First-principles data

Task: estimate the r²SCAN result for orthoenstatite-type magnesium metagermanate.
Answer: hole mass (harmonic mean over directions) 6.339 m_e

Task: estimate the MS2 result for Cd6S2SeTe3 in Cm (+2% biaxial strain in the (001) plane, other dimensions held).
Answer: hole mass (harmonic mean over directions) 0.223 m_e, energy relative to the unstrained cell 6.735 meV/atom and mean in-plane stress, positive in tension 1.932 GPa